Simulation summary

Formula	Symmetry	Theory	Result	experiment
Rb<sub>2</sub>CoI<sub>4</sub>	P2<sub>1</sub>/m, No. 11	r2SCAN+U+rVV10	energy above hull 0.0 meV/atom; density 4.16 g/cm³; formation energy with spin-orbit coupling -1.113 eV/atom	density 4.02 g/cm³ (Sr2GeS4 type, single crystal, measured density)
Mg<sub>3</sub>Cd<sub>2</sub>O<sub>4</sub>(OH)<sub>2</sub>	P-3m1, No. 164	r2SCAN+rVV10	formation energy -2.02 eV/atom	-
LaTi<sub>2</sub>Sn	Cmcm, No. 63	r2SCAN	mean Bader basin volume (La) 27.2 Å³; mean Bader basin volume (Ti) 16.5 Å³; mean Bader basin volume (Sn) 36.8 Å³	-
C7H12Cl3NO4S	P-1	r2SCAN+rVV10	distance to the next valence band 0.01 eV	-